Simulation summary

## orthorhombic Mn2Zn2N (Cmmm, no. 65)
DFT (LDA) results
remark: not the ground state; doubtful: it includes the strain energy of another functional's geometry
ΔEf: -0.12 eV/atom

## Fe6GeSi (P4/mmm)
PW91 results
N(E) within ~0.2 eV of EF: 0.731 states/eV per atom
DOS spin polarization near EF: -62.76 %
largest local magnetic moment (spin contribution): 2.183 μ_B

## tetragonal Zn2SSe (P-4m2, no. 115), +0.5% isotropic strain within the (001) plane
CHGNet 0.3.0+D3(BJ) (machine-learned potential) results
cell volume per atom: 21.0 A^3/atom

## orthorhombic LiSe2O2Cl (Imm2, no. 44)
PBEsol+D3 results
ΔEf: 0.18 eV/atom

## tetragonal TiTaRu2 (P4/mmm, no. 123), at a pressure of 4 GPa
DFT-PBEsol results
remark: without LO-TO splitting
top zone-centre optical mode: 282 cm^-1

## tetragonal Mn2Au3Ni3 (P-4m2, no. 115)
MACE-MPA-0 (machine-learned potential) results
wavenumber of the lowest-lying optical phonon at the Brillouin zone centre (negative if imaginary): 71.20 cm^-1

## orthorhombic LaY3N4 (Cmmm, no. 65), +2% isotropic strain within the (001) plane
r2SCAN0 results
theoretical minimum direct band gap: 2.040 eV

## PtNi3GeSi3 (Pm), +2% uniaxial strain along [100]
MACE-MPA-0 (machine-learned potential) results
E_strain: 2.071 meV atom⁻¹
stress along the uniaxial loading direction (positive for tension): 2.463 GPa

## rhombohedral RuNiGe4 (R-3m, no. 166)
DFT-PBEsol results
ΔEf: -0.17 eV/atom

## cubic Ni2AlO4 (Fd-3m, no. 227)
PBE+U results
largest local magnetic moment (spin contribution): 1.640 μ_B

## CuPt-ordered In2PAs
PBE+D3 results
remark: doubtful: so small a gap may close between the k-points
theoretical E_gap: 0.05 eV

## PtNiSi (F-43m), at 15 GPa
revPBE results
cell volume per atom: 13.9 A^3/atom